DFT results

| compound | case | method | remark | Franck–Condon shift dFC in charge state +2, from the geometry of charge state +1 [eV] | Huang–Rhys factor on the q = +2 potential energy surface, starting from the q = +1 structure | effective phonon energy at charge +2, +2/+1 configuration coordinate [meV] | Franck–Condon shift dFC in charge state +1, from the geometry of charge state +2 [eV] | Huang–Rhys factor on the q = +1 potential energy surface, starting from the q = +2 structure | effective phonon energy at charge +1, +2/+1 configuration coordinate [meV] |
|---|---|---|---|---|---|---|---|---|---|
| monoclinic hafnium oxide | Sn–vacancy complex (Sn_Hf–Vac_O), on the O site with 3 Hf neighbours at a mean 2.08 Å, net spin 0 μB at charge +2 and 1 μB at charge +1, in a metastable form at charge +1 | r2SCAN meta-GGA | one charge is never the lowest (negative U); such values missed their lab check | 1.50 | 49 | 27 | 1.42 | 46 | 27 |